Simulation summary

With r2SCAN+rVV10, we obtain for CuSO₄ (cupric sulfate) (#11) a me* of 20.00 m_0.